Simulation summary

formula & space group & method & remark & ΔH$_f$ [eV/atom] & measured \\
\hline
BaPtAuBi$_2$ & P2$_1$/m & DFT (PBEsol) & - & -0.6 & - \\
AgIn2AsSe2 & I-4m2 & GAM & - & -0.3 & - \\
SrCaHgAs$_2$ & Cmc2$_1$ & SG4 & doubtful: it includes the strain energy of another functional's geometry & -0.9 & - \\
C40 CrSi2 & P6222 & DFT (r2SCAN) & - & -0.2 & formation enthalpy -19.14 kcal/mol (298 K) \\
SrCuO$_6$I & P312 & DFT (r2SCAN) & - & -1.2 & - \\
ZnSnSCl$_2$ & Cmcm & DFT-LDA & doubtful: it includes the strain energy of another functional's geometry & -1.0 & - \\
PtAs & P6$_3$/mmc & PET-MAD-S 1.6 (machine-learned potential) & - & -0.3 & - \\
Ru2Ni3Al2Si3 & Amm2 & DFT-LDA & doubtful: it includes the strain energy of another functional's geometry & -0.6 & - \\
ordered Mg$_{1.5}$Zn$_{1.5}$La & R3m & DFT (PBEsol) & - & -0.3 & - \\
RhPt$_2$Cu$_2$Ni$_3$ & C2/m & hybrid DFT (HSE06) & doubtful: it includes the strain energy of another functional's geometry & 0.0 & - \\
NaGeF2Br & #11 & rSCAN & doubtful: it includes the strain energy of another functional's geometry & -2.1 & - \\
Ag$_2$SiTe$_3$ & Cc & r2SCAN+D3(BJ)-ATM & - & -0.1 & - \\